DFT results

crystal & symmetry & case & method & remark & step-step interaction coefficient A (energy per unit length A/w², terrace width w) [meV Å] \\
\hline
platinum & Fm-3m, cubic & A-type step on the (111) surface, no reconstruction, monolayer-high & r2SCAN+rVV10 on rescaled PBEsol geometries & not checked against measurements; run without spin, though a magnetic state lies lower; not resolved from the numerical error & 634 \\
Rh & Fm-3m & step along [010] on the (100) surface, unreconstructed, one layer high & r2SCAN+rVV10 on rescaled PBEsol geometries & not checked against measurements; run without spin, though a magnetic state lies lower; not resolved from the numerical error & 48 \\
WSi2 & - & step along [3-31] on the (110) surface, C11b structure, unreconstructed, one layer high & r2SCAN+rVV10 on rescaled PBEsol geometries & not checked against measurements; fitted to a few narrow terraces & 561 \\